Calculated properties

formula & symmetry & theory & net moment [μB per atom] \\
\hline
Cs$_2$F$_6$MnNb$_2$O$_6$Zr & C2/m & r²SCAN+U+rVV10 & 0.00 \\